(1 1 0) Al2 N1 Zr3 surface (space group P4$_1$32) by r²SCAN -> surface energy 1.89 J/m2
(1 0 1) Ag2 Ge1 Mg1 Te4 surface (space group I$\bar{4}$) by r²SCAN -> surface energy 0.30 J/m2
(0 0 1) Ba2 Cu1 Pd1 surface (space group Pmmn), terminated at a different atomic plane by r²SCAN -> surface energy 0.27 J/m2
(1 2 1) In1 Li1 O4 Pb1 surface (space group Imma) by r2SCAN+rVV10 (remark: may be polar) -> surface energy 1.25 J/m2
(1 0 2) ordered CuIn$_{0.5}$Al$_{0.5}$S$_2$ surface (space group I$\bar{4}$) by r2SCAN+rVV10 -> surface energy 0.79 J/m2
(10$\bar{1}$1) delta-AuSn surface (space group P6$_3$/mmc) by RPBE -> surface energy 0.41 J/m2
(0001) N2 Sc3 surface (space group R$\bar{3}$m) by r²SCAN -> surface energy 1.30 J/m2
(0 1 0) Ag4 Ge2 Hg1 S7 surface (space group Cc) by r2SCAN+rVV10 -> surface energy 0.53 J/m2
(0 1 0) O32 Sc8 V7 W1 surface (space group P1) by r²SCAN (remark: may be polar) -> surface energy 0.58 J/m2
(11$\bar{2}$0) Co3 Ga2 Ge2 surface (space group R$\bar{3}$m), without spin polarization by r2SCAN+rVV10 -> surface energy 1.56 J/m2
Nb2B3 (space group Cmcm), (111) surface by r²SCAN -> surface energy 2.69 J/m2
(1 1 0) Ge1 Sc5 Te4 surface (space group I4/m) by r2SCAN+rVV10 -> surface energy 0.72 J/m2
(1 1 1) In1 Rh2 S4 surface (space group Fd$\bar{3}$m) by r²SCAN -> surface energy 0.63 J/m2
(10$\bar{1}$2) Al3 N1 Zr5 surface (space group P6$_3$/mcm) by PBEsol -> surface energy 1.98 J/m2
(0 1 0) Pd1 Sc1 Zn1 surface (space group Cmcm) by r²SCAN -> surface energy 1.46 J/m2
(3 0 1) Ta8 Ti1 surface (space group I4/mmm) by r²SCAN -> surface energy 2.46 J/m2
(1 0 1) Si1 Zr3 surface (space group P4$_2$/n) by r²SCAN -> surface energy 1.85 J/m2
(1 1 2) Ho1 In6 Ni4 surface (space group I$\bar{4}$2m), without spin polarization by r²SCAN -> surface energy 1.28 J/m2
(0 0 1) Cu8 Ge4 Mg4 N1 Te15 surface (space group Cm) by r²SCAN -> surface energy 0.36 J/m2
(1 1 0) Ge4 Sc2 Zr3 surface (space group P4$_1$2$_1$2) by r²SCAN -> surface energy 1.44 J/m2
(2 0 1) Be1 O7 Si2 Sr2 surface (space group P$\bar{4}$2$_1$m) by r²SCAN -> surface energy 0.99 J/m2
(2 1 0) B1 Rh3 Sn1 surface (space group Pm$\bar{3}$m) by r²SCAN -> surface energy 1.65 J/m2
ThPt2Zn4 (space group P42/mnm), (301) surface by r²SCAN -> surface energy 1.35 J/m2
(1 0 $\bar{2}$) Bi2 Pb5 S8 surface (space group C2/m) by r²SCAN -> surface energy 0.31 J/m2
(11$\bar{2}$1) B1 Lu1 Pt2 surface (space group P6$_2$22) by r²SCAN -> surface energy 1.84 J/m2
(1 3 1) Al1 Co3 Mn2 surface (space group Cmmm) by RPBE -> surface energy 2.15 J/m2
(1 0 1) La3 Pt1 Sn1 surface (space group Pnma) by r2SCAN+rVV10 -> surface energy 1.07 J/m2
(1 1 2) As1 Cu3 Te4 surface (space group I$\bar{4}$2m) by r²SCAN -> surface energy 0.31 J/m2
Ac3AlSe6 (space group Cmc21), (131) surface by r2SCAN+rVV10 -> surface energy 0.67 J/m2
RhPSe (space group P213), (302) surface by r²SCAN -> surface energy 1.50 J/m2
(1 $\bar{1}$ 0) Ga1 Ir6 O36 Y17 surface (space group P1) by r²SCAN (remark: perhaps lowered by a distortion) -> surface energy 1.51 J/m2
(3 1 0) Cu1 Nb2 Si2 surface (space group P4/mbm) by r²SCAN -> surface energy 1.80 J/m2